At the transition-state theory on optB88-vdW//r²SCAN+rVV10 (no better than guessing on published processes) level, the initial uptake of tetrakis(tert-butoxo)hafnium with no inhibitor on pair of bare Cu(111) and, as its reference, amorphous HfO2 with 6.7 OH/nm² (gas-phase precursor at a pressure of 10 Pa) (remark: r2SCAN+rVV10 missed its lab check on sticking probabilities; first steps on ideal surfaces, not a film's selectivity; one patch of a glass that a learned potential made; the limits are for a further step that takes 1 s or no time; this approach missed its lab check on selectivity) shows a lower bound on log10(r_uptake on Cu(111) / r_uptake on HfO2) at 250 °C of -4.0, a lower bound on log10(r_uptake on Cu(111) / r_uptake on HfO2) at 350 °C of -6.5, an upper bound on log10 of the uptake-rate ratio, Cu(111) to HfO2, at 250 °C of -1.0 and an upper bound on log10 of the uptake-rate ratio, Cu(111) to HfO2, at 350 °C of -2.1.